| Crystal | Space group | System | Theory | Remark | Result | experiment |
|---|---|---|---|---|---|---|
| hexagonal VPd₃(0001) surface | P6₃/mmc, hexagonal | 8.8 Å film | HISS | doubtful: the cells may be in different spin or electronic states, so their differences needn't come from the stated change | average DOS within approximately ±0.2 eV of the Fermi level 0.411 states/eV per atom; spin polarization near the Fermi level 25.66 %; maximum spin magnetic moment on a single atom 2.480 μB | - |
| corundum-type vanadium trioxide(10-11) surface | R-3c, rhombohedral | 4.0 Å film | BEEF-vdW | - | average DOS within approximately ±0.2 eV of the Fermi level 0.366 states/eV per atom; spin polarization near the Fermi level 73.49 %; maximum spin magnetic moment on a single atom 1.507 μB | - |
| Heusler TiNi₂Ga(110) surface | - | 4.1 Å film | r2SCAN | - | average DOS within approximately ±0.2 eV of the Fermi level 1.061 states/eV per atom | - |
| Sr4RhAg2 | C2/m | (110) surface, 4.4 Å film | r²SCAN+rVV10 | - | average DOS within approximately ±0.2 eV of the Fermi level 0.528 states/eV per atom | - |
| tetragonal SrPt₂ZnGe | I-4m2, tetragonal | - | BEEF-vdW | - | average DOS within approximately ±0.2 eV of the Fermi level 0.519 states/eV per atom | - |
| cubic AgTeF₆(110) surface | Fm-3m, cubic | 9.1 Å film | HSE06 | - | average DOS within approximately ±0.2 eV of the Fermi level 0.173 states/eV per atom | - |
| La4Br5Cl | C2/m | (010) surface, 6.0 Å film | TM | - | average DOS within approximately ±0.2 eV of the Fermi level 0.755 states/eV per atom | - |
| tetragonal CoPt₄Ni₄(100) surface | I4/mmm, tetragonal | 15.8 Å film | HSE06 | - | average DOS within approximately ±0.2 eV of the Fermi level 0.294 states/eV per atom; spin polarization near the Fermi level -21.63 %; maximum spin magnetic moment on a single atom 2.456 μB | - |
| monoclinic Ba₂Ca₃Ag₂(110) surface | C2/m, monoclinic | 8.4 Å film | optB86b-vdW | - | average DOS within approximately ±0.2 eV of the Fermi level 1.000 states/eV per atom | - |
| rhombohedral SrAl(11-20) surface | R-3m, rhombohedral | 11.2 Å film | r2SCAN | - | average DOS within approximately ±0.2 eV of the Fermi level 0.812 states/eV per atom | - |
| cubic MgAuIn | F-43m, cubic | - | HSE06 | - | average DOS within approximately ±0.2 eV of the Fermi level 0.346 states/eV per atom; Fermi-surface average of vF 12.31 10⁵ m/s | - |
| tetragonal ZrInAl₂(100) surface | I-4m2, tetragonal | 4.0 Å film | HSE06 | doubtful | average DOS within approximately ±0.2 eV of the Fermi level 0.434 states/eV per atom | - |
| monoclinic TaW₂S₄Se₂ | Cm, monoclinic | freestanding sheet, 1 layer | SCAN+rVV10 | - | average DOS within approximately ±0.2 eV of the Fermi level 0.333 states/eV per atom | - |
| FrPbSb | C2/m | - | HSE06 | - | average DOS within approximately ±0.2 eV of the Fermi level 0.103 states/eV per atom | - |
| tetragonal TiZn | P4/mmm, tetragonal | - | HSE06 | - | average DOS within approximately ±0.2 eV of the Fermi level 0.693 states/eV per atom; Fermi-surface average of vF 3.387 10⁵ m/s | - |
| tetragonal Ni₃Ge(100) surface | I4/mmm, tetragonal | 7.2 Å film | SCAN+rVV10 | - | average DOS within approximately ±0.2 eV of the Fermi level 1.136 states/eV per atom | - |
| La3Rh2NiSn3 | P-62m | - | r2SCAN | - | average DOS within approximately ±0.2 eV of the Fermi level 0.525 states/eV per atom | - |
| tetragonal FeCo₃(100) surface | I4/mmm, tetragonal | 8.7 Å film | HSE06 | - | average DOS within approximately ±0.2 eV of the Fermi level 0.275 states/eV per atom; spin polarization near the Fermi level -33.00 %; maximum spin magnetic moment on a single atom 3.315 μB | - |
| monoclinic RbFeS₂ | C2/c, monoclinic | - | r2SCAN | - | average DOS within approximately ±0.2 eV of the Fermi level 0.394 states/eV per atom; spin polarization near the Fermi level 94.53 %; maximum spin magnetic moment on a single atom 2.493 μB | ordered moment 1.83 μB (for Fe, moment slightly tilted from chain axis) |
| tetragonal Pd₂Ni | I4/mmm, tetragonal | - | LDA | - | average DOS within approximately ±0.2 eV of the Fermi level 1.668 states/eV per atom; Fermi-surface average of vF 2.737 10⁵ m/s; spin polarization near the Fermi level -62.45 %; maximum spin magnetic moment on a single atom 0.822 μB | - |
| hexagonal Y₃RhPd₂Sn₃(10-10) surface | P-62m, hexagonal | 19.5 Å film | PBEsol | - | average DOS within approximately ±0.2 eV of the Fermi level 0.547 states/eV per atom | - |
| tetragonal Cr₃Si₄(110) surface | I4/mmm, tetragonal | 6.4 Å film | PBEsol | - | average DOS within approximately ±0.2 eV of the Fermi level 0.581 states/eV per atom | - |
| trigonal Ti₂Rh₃Cu(10-10) surface | P-3m1, trigonal | 11.1 Å film | rev-vdW-DF2 | - | average DOS within approximately ±0.2 eV of the Fermi level 0.646 states/eV per atom | - |
| NaCl-type neptunium monosulfide(001) surface | - | 13.5 Å film | r2SCAN | - | average DOS within approximately ±0.2 eV of the Fermi level 0.830 states/eV per atom; spin polarization near the Fermi level 41.85 %; maximum spin magnetic moment on a single atom 4.019 μB | - |
| rhombohedral VCo₃(0001) surface | R-3m, rhombohedral | 13.9 Å film | r2SCAN | doubtful | average DOS within approximately ±0.2 eV of the Fermi level 0.629 states/eV per atom; spin polarization near the Fermi level -75.03 %; maximum spin magnetic moment on a single atom 1.750 μB | - |
| hexagonal YCuPb(10-10) surface | P6₃mc, hexagonal | 15.8 Å film | PBEsol | - | average DOS within approximately ±0.2 eV of the Fermi level 0.410 states/eV per atom | - |
| Mg3WRh4 | I4/mmm | (100) surface, 10.9 Å film | WC | - | average DOS within approximately ±0.2 eV of the Fermi level 0.481 states/eV per atom | - |
| rhombohedral Co₃Pd₂Ni₃ | R3m, rhombohedral | - | N12 | - | average DOS within approximately ±0.2 eV of the Fermi level 1.282 states/eV per atom; spin polarization near the Fermi level -71.68 %; maximum spin magnetic moment on a single atom 1.707 μB | - |
| PdAu3In2 | C2/m | (100) surface, 12.0 Å film | HSE12s | - | average DOS within approximately ±0.2 eV of the Fermi level 0.248 states/eV per atom | - |
| hcp gold(11-20) surface | - | 8.5 Å film | BLYP | doubtful | average DOS within approximately ±0.2 eV of the Fermi level 0.219 states/eV per atom | - |
| tetragonal Pt₃In(100) surface | I4/mmm, tetragonal | 6.1 Å film | MS-B86bl | - | average DOS within approximately ±0.2 eV of the Fermi level 0.857 states/eV per atom | - |
| orthorhombic Sc₆Rh₅Ge(001) surface | Immm, orthorhombic | 6.8 Å film | PBEsol | doubtful | average DOS within approximately ±0.2 eV of the Fermi level 0.471 states/eV per atom | - |